Relaxed structures from a DFT study of these cases:
- C on Si's site with added H near the interface of SiO2 on the polar faces of 4H-SiC
- C on Si's site near the interface of SiO2 on the polar faces of 4H-SiC

They can include metastable forms and reference structures, such as a clean host or a free molecule. Learned potentials proposed many of the starting structures, and made any amorphous part.

A periodic cell (C92H9O63Si119, net moment 1 μB), relaxed in r2SCAN:
283
Lattice="11.0972 0 0 -0.4268 11.089 0 -0.8096 0.6209 25.9901" pbc="T T T"
C 4.012 4.594 0.478
C 4.923 1.632 0.642
C 5.927 6.802 0.576
C 3.122 7.628 0.601
C 7.958 1.004 0.733
C 0.936 5.313 0.738
C 10.828 0.127 0.775
C 1.856 2.38 0.756
C 9.976 3.098 0.798
C 7.021 3.902 0.762
C 0.196 8.31 0.816
C 8.316 8.833 0.81
C 5.294 9.798 0.776
C 2.309 10.569 0.753
H 6.937 7.061 0.926
C 9.142 6.244 0.952
Si 2.732 5.849 1.147
Si 3.601 2.884 1.224
Si 6.596 2.164 1.335
Si 5.678 5.105 1.254
Si 4.817 8.076 1.298
Si 1.894 8.831 1.342
Si 7.041 10.246 1.282
Si 1.446 0.664 1.38
Si 0.584 3.586 1.384
Si 8.7 4.392 1.413
Si 9.999 9.5 1.399
Si 4.034 11.041 1.352
Si 9.617 1.384 1.5
Si -0.192 6.624 1.482
C 8.364 7.455 1.57
C 2.76 5.846 3.11
C 7.974 7.35 3.077
C 6.603 2.157 3.223
C 3.626 2.903 3.153
C 5.738 5.12 3.16
C 4.891 8.071 3.186
C 1.925 8.814 3.232
C 7.05 10.317 3.183
C 4.045 11.041 3.232
C 1.479 0.678 3.26
C 9.607 1.399 3.332
C 0.625 3.616 3.261
C 8.747 4.364 3.268
C -0.188 6.586 3.318
C 10.03 9.541 3.273
Si 6.181 0.434 3.848
Si 5.321 3.396 3.825
Si 2.35 4.131 3.813
Si 7.461 5.626 3.788
Si 4.462 6.344 3.8
Si 6.628 8.563 3.764
Si 3.197 1.185 3.851
Si 0.219 1.903 3.92
Si 8.304 2.642 3.887
Si 10.46 4.855 3.896
Si 1.527 7.081 3.858
Si 9.626 7.826 3.898
Si 3.629 9.311 3.855
Si 0.643 10.039 3.886
Si 8.744 10.759 3.896
C 6.185 0.422 5.742
C 5.328 3.39 5.729
C 2.356 4.132 5.727
C 7.459 5.624 5.7
C 4.467 6.348 5.709
C 6.619 8.558 5.687
C 3.2 1.18 5.755
C 0.214 1.904 5.793
C 8.307 2.642 5.766
C 10.458 4.858 5.77
C 1.516 7.081 5.751
C 9.606 7.818 5.774
C 3.629 9.309 5.751
C 0.643 10.038 5.778
C 8.74 10.764 5.775
Si 5.748 5.124 6.338
Si 4.908 8.069 6.348
Si 1.498 0.678 6.404
Si 9.59 1.405 6.384
Si 6.598 2.144 6.37
Si 3.628 2.901 6.379
Si 0.654 3.635 6.38
Si 8.738 4.377 6.356
Si 2.781 5.849 6.378
Si -0.196 6.586 6.373
Si 7.884 7.337 6.351
Si 1.929 8.806 6.39
Si 10.029 9.543 6.401
Si 7.031 10.277 6.375
Si 4.053 11.032 6.384
C 8.74 4.37 8.238
C 5.744 5.12 8.228
C -0.197 6.59 8.248
C 7.876 7.34 8.229
C 1.493 0.679 8.293
C 9.588 1.4 8.257
C 6.592 2.134 8.254
C 3.627 2.893 8.281
C 0.657 3.636 8.258
C 2.775 5.848 8.277
C 4.905 8.07 8.251
C 1.923 8.805 8.28
C 10.026 9.545 8.284
C 7.026 10.282 8.273
C 4.048 11.027 8.282
Si 10.049 3.117 8.848
Si 7.005 3.866 8.833
Si 9.175 6.122 8.825
Si 7.884 0.923 8.91
Si 4.895 1.658 8.937
Si 1.923 2.41 8.926
Si 4.05 4.616 8.913
Si 1.067 5.354 8.912
Si 6.179 6.838 8.882
Si 3.206 7.573 8.912
Si 0.212 8.309 8.904
Si 8.309 9.053 8.901
Si 5.322 9.789 8.916
Si 2.345 10.531 8.917
Si -0.651 11.276 8.911
C 10.059 3.103 10.711
C 6.994 3.854 10.687
C 9.171 6.126 10.676
C 7.886 0.927 10.824
C 1.917 2.416 10.833
C 4.05 4.615 10.823
C 1.062 5.349 10.822
C 6.176 6.835 10.783
C 3.204 7.574 10.821
C 0.204 8.302 10.795
C 8.305 9.052 10.798
C 5.319 9.789 10.825
C 2.336 10.531 10.806
C -0.658 11.282 10.803
C 4.889 1.655 10.868
Si 8.74 4.361 11.108
Si 1.481 0.682 11.417
Si 5.781 5.098 11.394
Si -0.248 6.567 11.402
Si 7.891 7.305 11.392
Si 1.907 8.805 11.425
Si 10.023 9.55 11.403
Si 7.028 10.285 11.446
Si 9.595 1.432 11.457
Si 6.614 2.169 11.454
Si 3.611 2.907 11.503
Si 0.612 3.627 11.461
Si 2.775 5.849 11.458
Si 4.911 8.065 11.467
Si 4.03 11.002 11.483
C 8.744 4.343 12.833
C 1.482 0.682 13.276
C 5.822 5.084 13.278
C -0.279 6.538 13.306
C 7.907 7.275 13.29
C 1.885 8.8 13.301
C 10.023 9.564 13.274
C 7.025 10.285 13.338
C 9.59 1.456 13.439
C 6.625 2.179 13.39
C 0.57 3.628 13.416
C 2.789 5.862 13.366
C 4.925 8.057 13.413
C 4.024 10.982 13.407
C 3.589 2.924 13.468
Si 7.642 5.443 13.809
Si 8.361 2.883 13.892
Si 10.201 4.797 13.861
Si 4.559 6.3 13.934
Si 1.427 7.076 13.905
Si 9.602 7.819 13.857
Si 0.625 10.049 13.897
Si 8.734 10.781 13.941
Si 6.169 0.432 13.976
Si 3.168 1.15 13.973
Si 0.23 1.877 14.007
Si 5.353 3.415 13.97
Si 2.251 4.198 14.049
Si 6.667 8.53 13.971
Si 3.562 9.217 14.044
C 8.724 4.411 15.16
H 1.267 7.149 15.352
O 9.543 7.951 15.488
O 0.68 10.215 15.545
O 6.031 0.445 15.592
O 2.961 1.034 15.607
O 5.509 3.619 15.605
O 4.786 6.158 15.566
O 6.991 8.565 15.606
O 8.737 10.522 15.576
O 0.429 1.659 15.672
O 1.988 4.479 15.666
O 3.332 8.934 15.664
Si 8.489 9.01 16.141
Si 1.537 0.548 16.239
H 8.705 4.451 16.246
Si 5.175 4.905 16.534
H 10.364 1.716 17.138
Si 2.387 5.121 17.11
O 2.434 6.738 17.11
Si 3.071 8.236 17.123
Si 6.192 0.734 17.16
O 7.409 1.781 17.328
O 3.868 4.553 17.419
O 6.26 5.271 17.669
O 8.755 8.948 17.709
O 4.855 1.41 17.8
O 4.527 8.168 17.811
O 1.23 11.502 17.842
O 6.078 10.385 17.853
O 9.967 1.484 17.989
O 2.078 9.097 18.07
O 1.482 4.563 18.331
Si 8.561 2.129 18.408
O 8.696 3.749 18.535
Si 5.576 9.058 18.643
O 8.934 6.458 18.695
Si 8.385 7.968 18.936
O 6.774 8.051 19.046
Si 1.48 10.318 18.954
Si 4.532 2.195 19.189
O 2.972 2.6 19.319
Si 5.858 5.023 19.262
O 5.476 3.463 19.42
Si 8.674 5.061 19.49
Si 1.842 3.693 19.667
H 4.8 5.911 19.734
O 0.061 10.018 19.659
O 8.088 1.428 19.795
O 4.874 9.566 19.992
O 7.202 5.225 20.144
O 0.484 2.977 20.192
O 2.511 10.638 20.188
O 9.051 8.562 20.269
O 4.935 1.165 20.363
O 9.766 4.85 20.655
Si 4.06 10.746 20.712
Si 10.075 9.685 20.811
O 2.355 4.659 20.895
Si 8.62 1.134 21.289
Si -0.566 3.569 21.294
O 9.22 10.968 21.296
O 9.467 2.45 21.729
O 0.921 6.661 21.8
O -0.265 9.034 22.085
Si 1.557 5.221 22.199
O 7.338 0.871 22.259
O 4.534 10.608 22.261
O 0.341 4.166 22.514
Si 0.095 7.639 22.79
Si 5.628 11.448 23.136
O 9.825 6.876 23.266
O 2.433 5.459 23.534
O 5.207 1.494 23.883
O 1.053 7.91 24.069
O 4.097 3.663 24.189
O 8.709 4.554 24.182
O 4.997 5.959 24.212
O 3.83 8.16 24.153
O 9.711 2.065 24.336
O 6.597 8.192 24.258
O 2.316 10.114 24.311
O -0.051 11.277 24.338
O 2.596 1.581 24.365
O 8.675 10.346 24.425
O 6.18 10.597 24.392
Si 3.627 5.129 24.578
Si 9.456 5.983 24.557
Si 5.2 7.483 24.73
Si 2.373 8.557 24.738
Si 4.058 2.18 24.752
Si 7.307 9.545 24.904
Si 1.455 11.327 24.899
Si 9.58 11.646 24.906
Si 8.748 3.165 25.065
O 7.415 2.151 25.334
O -0.201 5.734 25.309
O 8.466 6.922 25.485
H 0.969 3.012 25.651
H 6.259 4.511 25.658
H -0.632 8.874 25.713
H 4.459 10.442 25.674

A periodic cell (C92H9O63Si119, charge +1), relaxed in r2SCAN:
283
Lattice="11.0972 0 0 -0.4268 11.089 0 -0.8096 0.6209 25.9901" pbc="T T T"
C 4.115 4.655 0.525
C 3.18 7.613 0.633
C 7.968 1.023 0.718
C 4.93 1.632 0.651
C 1.043 5.252 0.701
C 9.366 5.871 0.688
C 10.83 0.04 0.785
C 1.904 2.352 0.753
C 10.052 2.972 0.761
C 7.057 3.882 0.772
C 6.318 6.982 0.833
C 0.174 8.254 0.792
C 8.148 8.845 0.836
C 5.274 9.834 0.789
C 2.311 10.545 0.756
H 8.557 6.538 1.005
Si 3.639 2.897 1.246
Si 2.786 5.836 1.177
Si 6.589 2.168 1.347
Si 5.795 5.149 1.331
Si 1.886 8.811 1.345
Si 6.978 10.344 1.298
Si 1.452 0.633 1.387
Si 0.629 3.546 1.372
Si 8.785 4.224 1.351
Si -0.155 6.531 1.398
Si 4.841 8.13 1.369
Si 9.954 9.429 1.416
Si 4.008 11.056 1.374
Si 9.643 1.319 1.494
C 7.505 7.657 1.525
C 7.797 7.38 3.01
C 2.737 5.845 3.123
C 6.583 2.159 3.229
C 3.611 2.901 3.165
C 0.612 3.604 3.248
C 8.733 4.364 3.221
C 5.708 5.113 3.198
C 4.842 8.09 3.229
C 1.883 8.807 3.228
C 7.008 10.337 3.196
C 4.016 11.043 3.247
C 1.456 0.666 3.26
C 9.589 1.389 3.323
C -0.243 6.565 3.251
C 9.987 9.528 3.268
Si 5.296 3.387 3.848
Si 2.329 4.126 3.823
Si 7.416 5.612 3.781
Si 4.426 6.347 3.831
Si 1.476 7.075 3.848
Si 9.552 7.814 3.822
Si 6.533 8.619 3.836
Si 6.146 0.451 3.874
Si 3.168 1.185 3.866
Si 0.199 1.896 3.92
Si 8.287 2.641 3.883
Si 10.437 4.841 3.874
Si 3.572 9.321 3.881
Si 0.607 10.03 3.888
Si 8.71 10.762 3.906
C 5.302 3.387 5.739
C 2.331 4.129 5.729
C 10.434 4.851 5.748
C 7.436 5.621 5.686
C 4.437 6.35 5.723
C 1.475 7.078 5.737
C 9.552 7.803 5.716
C 6.579 8.569 5.718
C 6.154 0.426 5.756
C 3.17 1.179 5.761
C 0.189 1.9 5.789
C 8.284 2.641 5.758
C 3.589 9.312 5.763
C 0.607 10.032 5.772
C 8.708 10.763 5.774
Si 5.722 5.122 6.346
Si 1.467 0.673 6.41
Si 9.567 1.405 6.388
Si 6.575 2.147 6.383
Si 3.601 2.899 6.392
Si 0.628 3.632 6.38
Si 8.717 4.374 6.353
Si 2.745 5.848 6.383
Si -0.237 6.58 6.354
Si 7.852 7.332 6.351
Si 4.866 8.071 6.373
Si 1.89 8.801 6.397
Si 9.992 9.531 6.386
Si 7.003 10.289 6.398
Si 4.021 11.034 6.401
C 8.718 4.369 8.229
C 5.722 5.121 8.228
C -0.227 6.591 8.23
C 7.851 7.339 8.223
C 1.468 0.676 8.292
C 9.565 1.398 8.254
C 6.572 2.134 8.258
C 3.604 2.893 8.284
C 0.633 3.636 8.253
C 2.748 5.849 8.275
C 4.878 8.072 8.26
C 1.895 8.803 8.279
C 9.998 9.536 8.269
C 7.002 10.284 8.282
C 4.024 11.028 8.289
Si 10.028 3.115 8.85
Si 6.984 3.867 8.837
Si 9.151 6.121 8.824
Si 7.864 0.925 8.92
Si 4.873 1.66 8.946
Si 1.899 2.409 8.93
Si 4.026 4.617 8.917
Si 1.041 5.354 8.91
Si 6.156 6.838 8.888
Si 3.178 7.572 8.921
Si 0.186 8.306 8.902
Si 8.286 9.051 8.903
Si 5.298 9.791 8.928
Si 2.321 10.529 8.924
Si -0.675 11.271 8.909
C 10.042 3.102 10.709
C 6.978 3.856 10.685
C 9.154 6.125 10.671
C 7.87 0.927 10.826
C 1.899 2.416 10.832
C 4.032 4.617 10.821
C 1.043 5.35 10.818
C 6.159 6.836 10.782
C 3.186 7.574 10.823
C 0.185 8.301 10.79
C 8.288 9.05 10.795
C 5.302 9.789 10.828
C 2.319 10.53 10.808
C -0.676 11.279 10.798
C 4.873 1.657 10.87
Si 8.725 4.361 11.11
Si 1.464 0.681 11.419
Si 5.765 5.099 11.396
Si -0.265 6.567 11.404
Si 7.875 7.304 11.395
Si 1.889 8.805 11.429
Si 10.006 9.548 11.405
Si 7.014 10.284 11.449
Si 9.58 1.431 11.46
Si 6.599 2.17 11.457
Si 3.594 2.908 11.506
Si 0.595 3.629 11.464
Si 2.757 5.85 11.462
Si 4.895 8.065 11.472
Si 4.015 11.004 11.489
C 8.734 4.344 12.833
C 1.472 0.682 13.274
C 5.81 5.084 13.274
C -0.29 6.538 13.304
C 7.896 7.275 13.289
C 1.874 8.8 13.303
C 10.012 9.563 13.273
C 7.017 10.283 13.335
C 9.58 1.457 13.438
C 6.615 2.181 13.387
C 0.56 3.631 13.419
C 2.778 5.863 13.367
C 4.915 8.058 13.413
C 4.017 10.985 13.41
C 3.579 2.926 13.466
Si 7.631 5.443 13.809
Si 8.351 2.884 13.892
Si 10.19 4.798 13.863
Si 4.551 6.302 13.935
Si 1.415 7.076 13.908
Si 9.592 7.819 13.857
Si 0.614 10.05 13.899
Si 8.725 10.781 13.943
Si 6.168 0.432 13.975
Si 3.16 1.152 13.972
Si 0.222 1.878 14.008
Si 5.344 3.416 13.971
Si 6.659 8.53 13.975
Si 3.553 9.219 14.046
Si 2.244 4.199 14.055
C 8.712 4.412 15.159
H 1.254 7.146 15.356
O 9.537 7.949 15.487
O 0.673 10.217 15.545
O 6.073 0.442 15.592
O 2.959 1.036 15.603
O 5.513 3.623 15.602
O 4.796 6.164 15.563
O 6.988 8.566 15.608
O 8.732 10.523 15.575
O 0.428 1.661 15.67
O 1.999 4.479 15.674
O 3.331 8.941 15.663
Si 8.487 9.01 16.145
Si 1.536 0.549 16.236
H 8.692 4.451 16.245
Si 5.195 4.914 16.532
H 10.404 1.726 17.134
Si 2.409 5.129 17.112
O 2.445 6.746 17.106
Si 3.088 8.24 17.125
Si 6.241 0.729 17.159
O 7.461 1.769 17.351
O 3.891 4.569 17.423
O 6.293 5.275 17.658
O 8.768 8.952 17.711
O 4.9 1.417 17.772
O 4.552 8.166 17.796
O 1.24 11.505 17.837
O 6.108 10.38 17.86
O 10.025 1.5 17.996
O 2.104 9.103 18.082
O 1.52 4.571 18.346
Si 8.617 2.134 18.42
O 8.746 3.757 18.543
Si 5.599 9.048 18.638
O 8.978 6.473 18.718
Si 8.411 7.978 18.947
Si 1.501 10.33 18.951
O 6.798 8.045 19.054
Si 4.583 2.197 19.161
O 3.017 2.576 19.282
Si 5.905 5.028 19.255
O 5.515 3.469 19.411
Si 8.725 5.067 19.499
Si 1.917 3.684 19.657
H 4.852 5.919 19.733
O 0.085 10.034 19.666
O 8.173 1.439 19.821
O 4.884 9.55 19.985
O 7.247 5.221 20.145
O 0.561 2.989 20.215
O 2.534 10.663 20.182
O 4.995 1.162 20.33
O 9.067 8.591 20.281
O 9.824 4.861 20.664
Si 4.089 10.755 20.681
Si -0.983 9.689 20.825
O 2.495 4.618 20.886
Si 8.699 1.158 21.316
Si -0.481 3.6 21.305
O 9.277 10.97 21.365
O 1.157 6.702 21.735
O 9.564 2.467 21.754
O -0.192 9.009 22.073
Si 1.72 5.239 22.168
O 4.561 10.635 22.237
O 7.392 0.915 22.279
O 0.458 4.233 22.502
Si 0.269 7.621 22.725
Si 5.649 11.486 23.097
O 10.065 6.731 23.15
O 2.606 5.512 23.508
O 5.223 1.514 23.875
O 1.198 7.901 24.038
O 8.935 4.368 24.055
O 4.16 3.695 24.249
O 9.755 1.921 24.314
O 6.743 8.173 24.297
O 2.425 10.113 24.347
O 2.613 1.581 24.373
Si 9.709 5.783 24.394
O 5.13 5.997 24.449
O 4 8.19 24.356
O 6.171 10.598 24.351
O 0.001 11.159 24.353
O 8.706 10.258 24.495
Si 3.716 5.17 24.637
Si 4.077 2.191 24.755
Si 2.475 8.557 24.773
Si 5.384 7.529 24.897
Si 7.283 9.588 24.909
Si 1.506 11.303 24.901
Si 9.641 11.543 24.927
Si 8.83 3.054 25.023
O 7.438 2.123 25.322
O 0.001 5.6 25.26
O 8.649 6.649 25.275
H 1.014 2.987 25.648
H 6.255 4.489 25.669
H -0.659 8.852 25.688
H 4.429 10.465 25.688

A periodic cell (C92H9O63Si119, charge +1), relaxed in r2SCAN:
283
Lattice="11.0972 0 0 -0.4268 11.089 0 -0.8096 0.6209 25.9901" pbc="T T T"
C 4 4.594 0.473
C 4.922 1.635 0.64
C 5.914 6.797 0.563
C 3.12 7.627 0.596
C 7.957 1.004 0.728
C 0.907 5.312 0.731
C 2.31 10.569 0.749
C 10.818 0.125 0.768
C 1.851 2.381 0.751
C 9.972 3.098 0.795
C 7.022 3.906 0.754
C 0.198 8.312 0.814
C 8.304 8.793 0.806
C 5.299 9.797 0.767
C 9.077 6.275 0.94
H 6.918 7.054 0.882
Si 3.598 2.882 1.226
Si 2.727 5.852 1.153
Si 6.592 2.163 1.336
Si 5.667 5.098 1.252
Si 4.811 8.079 1.296
Si 1.904 8.835 1.344
Si 7.035 10.257 1.285
Si 1.449 0.663 1.381
Si 0.58 3.581 1.388
Si 8.698 4.367 1.42
Si 10.022 9.511 1.407
Si 4.035 11.044 1.352
Si 9.612 1.384 1.502
Si -0.177 6.641 1.495
C 8.351 7.443 1.547
C 7.987 7.346 3.032
C 2.764 5.846 3.108
C 6.606 2.16 3.22
C 3.629 2.905 3.151
C 5.744 5.125 3.154
C 4.902 8.069 3.179
C 1.93 8.813 3.229
C 7.055 10.323 3.177
C 4.049 11.041 3.228
C 1.482 0.679 3.256
C 9.612 1.399 3.329
C 0.628 3.616 3.258
C 8.754 4.36 3.262
C -0.185 6.584 3.315
C 10.036 9.54 3.269
Si 5.324 3.396 3.83
Si 2.355 4.13 3.819
Si 7.469 5.61 3.789
Si 4.466 6.345 3.804
Si 6.63 8.579 3.762
Si 6.181 0.439 3.852
Si 3.201 1.187 3.854
Si 0.223 1.903 3.924
Si 8.306 2.636 3.892
Si 10.467 4.847 3.902
Si 1.539 7.082 3.866
Si 9.653 7.834 3.907
Si 3.636 9.314 3.86
Si 0.655 10.044 3.893
Si 8.747 10.765 3.901
C 6.188 0.422 5.739
C 5.33 3.39 5.727
C 2.358 4.132 5.726
C 7.462 5.625 5.691
C 4.469 6.348 5.705
C 1.516 7.081 5.749
C 6.624 8.558 5.676
C 3.632 9.309 5.748
C 3.202 1.179 5.752
C 0.216 1.904 5.792
C 8.31 2.643 5.763
C 10.461 4.857 5.768
C 9.602 7.817 5.766
C 0.645 10.038 5.777
C 8.743 10.765 5.772
Si 5.749 5.123 6.341
Si 1.501 0.679 6.41
Si 9.594 1.407 6.39
Si 6.6 2.145 6.375
Si 3.63 2.901 6.384
Si 0.658 3.634 6.386
Si 8.741 4.376 6.36
Si 2.783 5.848 6.383
Si -0.194 6.583 6.377
Si 7.881 7.336 6.354
Si 4.91 8.069 6.351
Si 1.933 8.806 6.396
Si 10.031 9.547 6.405
Si 7.034 10.279 6.378
Si 4.056 11.032 6.389
C 8.741 4.37 8.234
C 5.746 5.121 8.225
C -0.197 6.591 8.245
C 7.877 7.34 8.225
C 4.908 8.071 8.247
C 1.495 0.679 8.292
C 9.59 1.4 8.255
C 6.595 2.134 8.253
C 3.629 2.893 8.279
C 0.659 3.637 8.257
C 2.777 5.849 8.275
C 1.926 8.805 8.278
C 10.027 9.544 8.28
C 7.028 10.282 8.27
C 4.05 11.028 8.281
Si 7.006 3.866 8.836
Si 9.176 6.122 8.828
Si 7.886 0.923 8.914
Si 4.897 1.659 8.942
Si 1.925 2.41 8.93
Si 10.051 3.117 8.852
Si 4.052 4.616 8.916
Si 1.069 5.354 8.916
Si 6.18 6.838 8.886
Si 3.208 7.574 8.916
Si 0.215 8.31 8.907
Si 8.31 9.053 8.904
Si 5.324 9.789 8.919
Si 2.347 10.532 8.921
Si -0.649 11.276 8.914
C 10.06 3.103 10.71
C 6.995 3.855 10.686
C 9.173 6.126 10.674
C 7.888 0.927 10.823
C 1.919 2.416 10.832
C 4.051 4.615 10.822
C 1.063 5.35 10.821
C 6.178 6.835 10.782
C 3.206 7.574 10.82
C 0.205 8.303 10.793
C 8.306 9.052 10.796
C 5.321 9.789 10.823
C 2.338 10.531 10.806
C -0.657 11.282 10.802
C 4.891 1.656 10.867
Si 8.741 4.362 11.111
Si 1.483 0.682 11.42
Si 5.783 5.098 11.397
Si -0.247 6.568 11.405
Si 7.892 7.305 11.395
Si 1.909 8.805 11.427
Si 10.024 9.55 11.406
Si 7.029 10.285 11.449
Si 9.596 1.432 11.46
Si 6.616 2.169 11.457
Si 3.612 2.907 11.506
Si 0.613 3.628 11.464
Si 2.777 5.85 11.461
Si 4.913 8.065 11.471
Si 4.032 11.003 11.486
C 8.745 4.344 12.834
C 1.483 0.682 13.275
C 5.823 5.084 13.278
C -0.278 6.538 13.305
C 7.908 7.276 13.29
C 1.886 8.8 13.301
C 10.024 9.564 13.274
C 7.026 10.285 13.338
C 9.591 1.457 13.438
C 6.627 2.179 13.39
C 0.571 3.628 13.415
C 2.79 5.862 13.365
C 4.926 8.056 13.413
C 4.025 10.982 13.406
C 3.59 2.924 13.466
Si 7.643 5.443 13.811
Si 8.362 2.884 13.893
Si 10.202 4.797 13.863
Si 4.56 6.3 13.936
Si 1.428 7.076 13.906
Si 9.603 7.82 13.859
Si 0.626 10.05 13.899
Si 8.735 10.782 13.943
Si 6.17 0.432 13.978
Si 3.169 1.151 13.974
Si 0.231 1.877 14.009
Si 5.354 3.415 13.972
Si 6.668 8.53 13.973
Si 3.563 9.216 14.047
Si 2.252 4.198 14.05
C 8.726 4.411 15.16
H 1.268 7.149 15.353
O 9.544 7.952 15.489
O 0.681 10.216 15.545
O 6.029 0.444 15.593
O 2.962 1.035 15.606
O 5.509 3.619 15.606
O 4.786 6.157 15.567
O 6.992 8.566 15.606
O 8.738 10.524 15.576
O 0.429 1.659 15.671
O 1.987 4.48 15.665
O 3.332 8.931 15.664
Si 8.49 9.011 16.143
Si 1.537 0.55 16.239
H 8.706 4.451 16.247
Si 5.173 4.904 16.536
H 10.362 1.707 17.146
Si 2.386 5.12 17.11
O 2.433 6.737 17.112
Si 3.07 8.234 17.125
Si 6.189 0.734 17.162
O 7.405 1.783 17.328
O 3.865 4.55 17.419
O 6.257 5.27 17.672
O 8.755 8.95 17.711
O 4.853 1.408 17.805
O 4.525 8.168 17.814
O 1.23 11.505 17.842
O 6.076 10.385 17.856
O 9.962 1.479 17.996
O 2.075 9.097 18.07
O 1.478 4.56 18.331
Si 8.556 2.129 18.407
O 8.695 3.749 18.538
Si 5.575 9.057 18.644
O 8.933 6.459 18.696
Si 8.383 7.969 18.936
O 6.773 8.051 19.049
Si 1.48 10.319 18.951
Si 4.53 2.195 19.193
O 2.968 2.596 19.326
Si 5.853 5.024 19.265
O 5.471 3.464 19.428
Si 8.668 5.062 19.488
Si 1.837 3.689 19.664
H 4.795 5.912 19.737
O 0.06 10.022 19.658
O 8.08 1.431 19.797
O 4.878 9.564 19.998
O 7.198 5.226 20.147
O 0.478 2.975 20.197
O 2.509 10.634 20.189
O 9.05 8.563 20.272
O 4.933 1.166 20.371
O 9.758 4.853 20.659
Si 4.058 10.745 20.707
Si 10.071 9.691 20.802
O 2.344 4.657 20.897
Si 8.616 1.136 21.285
Si -0.576 3.569 21.289
O 9.216 10.971 21.302
O 9.458 2.452 21.737
O 0.91 6.663 21.804
O -0.271 9.046 22.088
Si 1.542 5.218 22.192
O 7.341 0.867 22.272
O 4.528 10.605 22.264
O 0.324 4.17 22.519
Si 0.09 7.651 22.781
Si 5.627 11.438 23.13
O 9.813 6.896 23.278
O 2.418 5.455 23.535
O 5.216 1.473 23.909
O 1.041 7.913 24.073
O 3.827 8.16 24.145
O 4.101 3.659 24.187
O 8.684 4.575 24.203
O 4.988 5.951 24.206
O 9.708 2.071 24.338
O 6.611 8.159 24.265
O 2.318 10.115 24.31
O -0.052 11.279 24.338
O 2.594 1.586 24.366
O 8.684 10.333 24.433
O 6.183 10.572 24.388
Si 3.615 5.121 24.565
Si 9.464 5.986 24.551
Si 4.059 2.176 24.748
Si 5.191 7.475 24.708
Si 2.367 8.558 24.727
Si 7.316 9.527 24.88
Si 1.456 11.329 24.891
Si 9.579 11.648 24.893
Si 8.74 3.167 25.061
O 7.412 2.15 25.334
O -0.2 5.73 25.308
O 8.518 6.968 25.521
H 0.967 3.013 25.645
H 6.258 4.507 25.649
H -0.623 8.877 25.711
H 4.463 10.446 25.666
